{"compound": "vacancy-ordered double perovskite PtCs2Br6", "system": "(110) face, film 3.8 angstroms in thickness", "method": "DFT-r2SCAN", "mean nearest-neighbour (NN) spacing [Å]": 2.742, "height difference between the highest and lowest nuclei in the film [Å]": 3.564, "minimum interatomic distance [Å]": 2.495}
{"compound": "δ′-Ti2N", "space_group": "I41/amd", "system": "(110) surface, 4.4 Å film", "method": "DFT-PBEsol", "mean nearest-neighbour (NN) spacing [Å]": 1.954, "height difference between the highest and lowest nuclei in the film [Å]": 2.828, "minimum interatomic distance [Å]": 1.917}
{"compound": "face-centered cubic Al", "system": "(110) face, film 8.5 angstroms in thickness", "method": "DFT-PBEsol", "mean nearest-neighbour (NN) spacing [Å]": 2.796, "height difference between the highest and lowest nuclei in the film [Å]": 6.988, "minimum interatomic distance [Å]": 2.790}
{"compound": "rock-salt PbSe", "space_group": "Fm-3m", "system": "(110) face, film 19.2 angstroms in thickness", "method": "DFT (LDA)", "mean nearest-neighbour (NN) spacing [Å]": 2.923, "height difference between the highest and lowest nuclei in the film [Å]": 16.99, "minimum interatomic distance [Å]": 2.856}
{"compound": "orthorhombic-I HfO2", "system": "(001) face, film 5.0 angstroms in thickness", "method": "DFT-PBEsol", "mean nearest-neighbour (NN) spacing [Å]": 1.993, "height difference between the highest and lowest nuclei in the film [Å]": 4.186, "minimum interatomic distance [Å]": 1.933}
{"compound": "TiZrSi4", "space_group": "F222", "system": "(110) face, film 6.4 angstroms in thickness", "method": "DFT-PBEsol", "mean nearest-neighbour (NN) spacing [Å]": 2.499, "height difference between the highest and lowest nuclei in the film [Å]": 5.623, "minimum interatomic distance [Å]": 2.435}
{"compound": "Pd2Au3Ag", "space_group": "C2/m", "system": "(100) surface, 9.3 Å film", "method": "DFT-r2SCAN", "mean nearest-neighbour (NN) spacing [Å]": 2.819, "height difference between the highest and lowest nuclei in the film [Å]": 7.133, "minimum interatomic distance [Å]": 2.791}
{"compound": "CdSnAs2", "space_group": "R-3m", "system": "(11-20) surface, 8.0 Å film", "method": "DFT-r2SCAN", "mean nearest-neighbour (NN) spacing [Å]": 2.701, "height difference between the highest and lowest nuclei in the film [Å]": 6.103, "minimum interatomic distance [Å]": 2.686}
{"compound": "Nb2CN", "space_group": "P3m1", "system": "(11-20) surface, 6.5 Å film", "method": "DFT-PBEsol", "mean nearest-neighbour (NN) spacing [Å]": 1.979, "height difference between the highest and lowest nuclei in the film [Å]": 4.949, "minimum interatomic distance [Å]": 1.938}
{"compound": "Ta2O5", "space_group": "Cmmm", "system": "(010) face, film 6.5 angstroms in thickness", "method": "DFT-r2SCAN", "mean nearest-neighbour (NN) spacing [Å]": 1.927, "height difference between the highest and lowest nuclei in the film [Å]": 4.529, "minimum interatomic distance [Å]": 1.881}
{"compound": "PtRh", "space_group": "R-3m", "system": "(10-10) face, film 5.5 angstroms in thickness", "method": "DFT-PBEsol", "mean nearest-neighbour (NN) spacing [Å]": 2.612, "height difference between the highest and lowest nuclei in the film [Å]": 4.539, "minimum interatomic distance [Å]": 2.581}
{"compound": "MoTaCN", "space_group": "P3m1", "system": "(11-20) face, film 5.9 angstroms in thickness", "method": "DFT-PBE", "mean nearest-neighbour (NN) spacing [Å]": 2.073, "height difference between the highest and lowest nuclei in the film [Å]": 4.188, "minimum interatomic distance [Å]": 2.024}
{"compound": "Al3Ni2Pt", "space_group": "Cmmm", "system": "(100) face, film 6.2 angstroms in thickness", "method": "DFT-PBEsol", "mean nearest-neighbour (NN) spacing [Å]": 2.473, "height difference between the highest and lowest nuclei in the film [Å]": 4.376, "minimum interatomic distance [Å]": 2.417}
{"compound": "PdHf2", "space_group": "I4/mmm", "system": "(100) face, film 8.2 angstroms in thickness", "method": "DFT-PBEsol", "mean nearest-neighbour (NN) spacing [Å]": 2.777, "height difference between the highest and lowest nuclei in the film [Å]": 6.305, "minimum interatomic distance [Å]": 2.738}
{"compound": "AlIn4P3As2", "space_group": "R3m", "system": "(11-20) face, film 6.2 angstroms in thickness", "method": "DFT-PBEsol", "mean nearest-neighbour (NN) spacing [Å]": 2.495, "height difference between the highest and lowest nuclei in the film [Å]": 4.875, "minimum interatomic distance [Å]": 2.319}
{"compound": "Li2CrF6", "space_group": "P42/mnm", "system": "(100) surface, 6.9 Å film", "method": "DFT-PBEsol", "mean nearest-neighbour (NN) spacing [Å]": 1.793, "height difference between the highest and lowest nuclei in the film [Å]": 6.675, "minimum interatomic distance [Å]": 1.706}
{"compound": "full-Heusler MnCo2Si", "system": "(110) face, film 3.9 angstroms in thickness", "method": "DFT (LDA)", "mean nearest-neighbour (NN) spacing [Å]": 2.325, "height difference between the highest and lowest nuclei in the film [Å]": 2.195, "minimum interatomic distance [Å]": 2.321}
{"compound": "SnSiO4", "space_group": "I-4", "system": "(100) face, film 7.9 angstroms in thickness", "method": "DFT-PBEsol", "mean nearest-neighbour (NN) spacing [Å]": 1.690, "height difference between the highest and lowest nuclei in the film [Å]": 5.520, "minimum interatomic distance [Å]": 1.621}
{"compound": "AuSe", "system": "(010) film, thickness of about 8 Å, with substitution of the outermost Au by Ag", "method": "DFT-PBEsol", "mean nearest-neighbour (NN) spacing [Å]": 2.485, "geometric thickness (center to center of the outermost atoms) [Å]": 5.992, "distance from a substituted site to the nearest host atom in the film [Å]": 2.514}
{"compound": "Cd2SSe", "space_group": "R3m", "system": "(11-20) face, film 8.4 angstroms in thickness", "method": "DFT-PBEsol", "mean nearest-neighbour (NN) spacing [Å]": 2.501, "height difference between the highest and lowest nuclei in the film [Å]": 6.955, "minimum interatomic distance [Å]": 2.457}
{"compound": "alpha-quartz SiO2", "system": "(0001) face, film 5.5 angstroms in thickness", "method": "DFT-PBE", "mean nearest-neighbour (NN) spacing [Å]": 1.582, "height difference between the highest and lowest nuclei in the film [Å]": 4.659, "minimum interatomic distance [Å]": 1.527}
{"compound": "TiWO4", "space_group": "I-4m2", "system": "(100) face, film 7.9 angstroms in thickness", "method": "DFT-PBE", "mean nearest-neighbour (NN) spacing [Å]": 1.902, "height difference between the highest and lowest nuclei in the film [Å]": 6.864, "minimum interatomic distance [Å]": 1.794}
{"compound": "MnNi", "space_group": "R-3m", "system": "(10-10) face, film 6.3 angstroms in thickness", "method": "DFT-PBEsol", "remark": "doubtful", "mean nearest-neighbour (NN) spacing [Å]": 2.335, "height difference between the highest and lowest nuclei in the film [Å]": 5.298, "minimum interatomic distance [Å]": 2.241}
{"compound": "GaAsP2", "space_group": "Cm", "system": "sheet, 1-layer-thick film", "method": "PBE+D3(BJ)", "mean nearest-neighbour (NN) spacing [Å]": 2.332, "geometric thickness (center to center of the outermost atoms) [Å]": 5.208, "a-axis lattice constant [Å]": 3.662, "unit-cell edge length b [Å]": 20.97}